TiAu4 (I4/m), (001) face, 7.9 Å film by PET-OMat-S (machine-learned potential) → surface energy 1.3 J/m²